Computed values

compound & symmetry & case & functional & remark & result \\
\hline
K2CuLaCl6 & Fm-3m & at a pressure of 4 GPa & DFT-PBEsol & - & unit cell dimension a 10.05 Å; theoretical density 3.226 g cm⁻³; average distance from each atom to its closest neighbor 2.634 Å; distance from copper to the closest atom in its first coordination shell 2.366 Å; largest Cu–ligand distance in the first coordination shell 2.366 Å; ΔV/V -9.127 % \\
W3CrFe8 & P3m1 & - & DFT-PBE & doubtful & calculated VBM–CBM gap 0.00 eV \\
Ta2W3C2N3 & Pm & - & TPSS & - & calculated VBM–CBM gap 0.00 eV \\
Na3HF2 & C2/m & [100] axis strained by +1.6%, remaining dimensions unchanged & DFT-PBE & - & average distance from each atom to its closest neighbor 2.358 Å; distance from fluorine to the closest atom in its first coordination shell 2.351 Å; largest F–ligand distance in the first coordination shell 2.393 Å \\